* GaInAs2 (P3m1), Zn(In) (site 1 of 2), 1 out of 8: r²SCAN+D3(BJ) substitution energy E_sub 0.4 eV